First-principles data

Crystal; System; Functional; Remark; Mean length of the bonds involved in the stretch [Å]
otherwise H-covered Si(110); band of the symmetric Si-Cl stretch of Cl bonded to Si (one mode per cell) at the reacting site after the step SiHCl3(g) → SiHCl2* + Cl* (at two bonded surface atoms (bare Ge and bare Ge)), 1.3 nm² cell; DFT-PBEsol; the product may have lower forms; 2.058